Calculated properties

[LDA] Ag3In4Sn (Pm), +2% uniaxial deformation along [001]: density of states within about 0.2 eV of the Fermi level = 0.354 states/eV per atom, uniaxial stress, positive in tension = 0.611 GPa